Calculated properties

r2SCAN+U+rVV10 predicts that the copper metagermanate (10-10) surface (#189) has an ionisation energy of 7.4 eV.